Formula  Space group  Method  E_mix (ref. BeSe and BeTe, both F-43m) [meV/atom]
ordered BeTe0.5Se0.5  Cm  GFN1-xTB (tight binding)  36.06